{"formula": "wurtzite AlN", "sg": "P63mc", "case": "B on Al's site next to a vacancy of N", "xc": "HSE06", "remark": "B_Al–v_N(-3) can rearrange into a lower defect; B_Al–v_N can rearrange into a lower defect", "(3-/1-) level relative to the valence band maximum [eV]": 5.51, "(3-/1-) level's depth below the conduction band minimum [eV]": 0.09}
{"formula": "Ag2MgSiS4", "sg": "I-4, No. 82", "case": "Al substitutional on Mg (Al_{Mg})", "xc": "DD-RSH-CAM", "remark": "further charges may be stable", "(1-/1+) level relative to the valence band maximum [eV]": 3.48, "(1-/1+) level's depth below the conduction band minimum [eV]": 0.15}
{"formula": "NaCl-type cadmium(II) sulfide", "case": "missing S atom (v_{S})", "xc": "r²SCAN with HSE06 band edges", "remark": "further charges may be stable", "(1+/2+) level relative to the valence band maximum [eV]": 1.22, "(1+/2+) level's depth below the conduction band minimum [eV]": 0.02, "(0/1+) level relative to the valence band maximum [eV]": 1.23, "donor ionization energy (0/1+) [eV]": 0.00}
{"formula": "CdZnS2", "sg": "P-4m2, No. 115", "case": "Li substitutional on Cd (Li_{Cd})", "xc": "r²SCAN with HSE06 band edges", "acceptor ionization energy (1-/0) [eV]": 0.31, "(1-/0) level's depth below the conduction band minimum [eV]": 2.23}
{"formula": "LaYZn2As2O2", "sg": "P4mm, No. 99", "case": "Zr substitutional on Y (Zr_{Y})", "xc": "r²SCAN with HSE06 band edges", "(0/1+) level relative to the valence band maximum [eV]": 1.24, "donor ionization energy (0/1+) [eV]": 0.33}
{"formula": "Ba4Ta2O9", "sg": "P6_3/m, No. 176", "case": "K substitutional on Ba (K_{Ba}), site 4f at 1/3 2/3 0.13", "xc": "DD-RSH-CAM", "(1-/1+) level relative to the valence band maximum [eV]": 2.16, "(1-/1+) level's depth below the conduction band minimum [eV]": 4.97}
{"formula": "Li4GeO4", "sg": "Cmcm", "case": "interstitial H", "xc": "HSE06", "(1-/1+) level relative to the valence band maximum [eV]": 4.54, "(1-/1+) level's depth below the conduction band minimum [eV]": 1.65}
{"formula": "alpha-aluminium oxide", "sg": "R-3c, No. 167", "case": "Ge-F pair (Ge_{Al}–F_{O})", "xc": "HSE06", "(0/2+) level relative to the valence band maximum [eV]": 4.60, "(0/2+) level's depth below the conduction band minimum [eV]": 3.50}
{"formula": "monoclinic HfO2", "sg": "P21/c", "case": "La on Hf's site next to Nb on Hf's site", "xc": "HSE06", "(2-/1-) level relative to the valence band maximum [eV]": 4.76, "(2-/1-) level's depth below the conduction band minimum [eV]": 0.92}
{"formula": "Cu2MgSnTe4", "sg": "I-4, No. 82", "case": "Sb substitutional on Sn (Sb_{Sn})", "xc": "r²SCAN+rVV10 with HSE06 band edges", "(0/1+) level relative to the valence band maximum [eV]": 0.32, "donor ionization energy (0/1+) [eV]": 0.39}
{"formula": "Zn4V2O9", "sg": "P2_1, No. 4", "case": "Mo substitutional on vanadium (Mo_{V}), site 2a at 0.04 0.7 0.56", "xc": "DD-RSH-CAM", "remark": "further charges may be stable", "(0/1+) level relative to the valence band maximum [eV]": 4.05, "donor ionization energy (0/1+) [eV]": 1.60}
{"formula": "CaAl2SiO6", "sg": "Cc, No. 9", "case": "missing Al atom (v_{Al}), site 4a at 0.01 0.41 0.52", "xc": "r²SCAN with HSE06 band edges", "(3-/2-) level relative to the valence band maximum [eV]": 3.47, "(3-/2-) level's depth below the conduction band minimum [eV]": 3.17}